Ti2NbWCo8 in No. 25, biaxially strained by +2% in the (010) plane; PBEsol; largest W–ligand distance in the first coordination shell 2.891 angstrom; strain along the (010) plane normal -1.435 %
TaWC in No. 12, biaxially strained by -1.2% in the (001) plane; PBE; largest W–ligand distance in the first coordination shell 2.146 angstrom; strain along the (001) plane normal 0.760 %
Mo3WS8 in No. 44; PBE+D3(BJ); largest W–ligand distance in the first coordination shell 2.405 angstrom
TaW2 in No. 69, biaxially strained by +2.4% in the (001) plane; PBE; largest W–ligand distance in the first coordination shell 3.293 angstrom; strain along the (001) plane normal -2.276 %
VW in No. 65, biaxially strained by -3% in the (001) plane; PBE; largest W–ligand distance in the first coordination shell 2.682 angstrom; strain along the (001) plane normal 3.507 %
W3MoTe8 in No. 6, biaxially strained by +1% in the (001) plane; PBE+D3(BJ); largest W–ligand distance in the first coordination shell 2.879 angstrom; strain along the (001) plane normal -1.128 %
TaWMo in No. 42; LDA; largest W–ligand distance in the first coordination shell 2.764 angstrom
TiW6 in No. 69, biaxially strained by -1.2% in the (001) plane; PBEsol; largest W–ligand distance in the first coordination shell 2.744 angstrom; strain along the (001) plane normal 1.064 %
Ca2WMoO8 in No. 5, -2.4% axial strain in the [010] direction; PBE; largest W–ligand distance in the first coordination shell 1.893 angstrom; average transverse strain 0.682 %
TiWO5 in No. 31, biaxially strained by +1.5% in the (100) plane; PBE; largest W–ligand distance in the first coordination shell 2.208 angstrom; strain along the (100) plane normal -0.834 %
Nb4W3Mo in Pm, -3% biaxial strain in the (001) plane; r²SCAN; largest W–ligand distance in the first coordination shell 2.943 angstrom; strain along the (001) plane normal 4.187 %
Ta2WC3 in No. 12, under 5 GPa; PBEsol; largest W–ligand distance in the first coordination shell 2.184 angstrom; ΔV/V -1.353 %